[transition-state theory on optB88-vdW//r2SCAN+rVV10] methyl-terminated amorphous SiO₂ with residual OH (2.8 Si-CH₃ and 1.4 OH per nm²), a model of SiOCH, (2,4-dimethylpentadienyl)(ethylcyclopentadienyl)ruthenium adsorbed on a full inhibitor layer of bis(dimethylamino)dimethylsilane (bound by SiMe2(NMe2)2 + H* → SiC4H12N* + C2H7N; 0.7 per nm²), in-plane cell area 1.45 nm², pressure of the gas 10 Pa (remark: not checked against measurements; one patch of a glass that a learned potential made; the slab may have a lower form; with estimated vibrations): log10 of the equilibrium fractional coverage by the intact molecule at 250 °C, ignoring reactions = -6.5
[transition-state theory on HSE06-D3(BJ)//r2SCAN+rVV10] amorphous MoO₃ with 4.1 × 10¹⁴ OH/cm² (model of Mo native oxide), MoO2Cl2 adsorbed, in-plane cell area 1.46 nm², pressure of the gas 10 Pa (remark: not checked against measurements; one patch of a glass that a learned potential made): log10 of the equilibrium fractional coverage by the intact molecule at 250 °C, ignoring reactions = -6.6